DFT results

* monoclinic HfO₂, W dopant on a Hf site neighboring H at an interstitial site, charge 0, spin 1/2, about C1 symmetry: PBEsol on HSE06 geometries total hydrogen spin population 0.00 electrons, total hafnium spin population 0.06 electrons, total oxygen spin population 0.23 electrons, total tungsten spin population 0.71 electrons
* C-type Y₂O₃, Si dopant on an Y site neighboring H at an interstitial site, charge +1, spin 1/2, on the Y site with 6 O at a mean 2.28 Å, about C1 symmetry: r2SCAN on HSE06 geometries (remark: this charge is never the stable one) total hydrogen spin population 0.24 electrons, total oxygen spin population 0.36 electrons, total silicon spin population 0.37 electrons, total yttrium spin population 0.02 electrons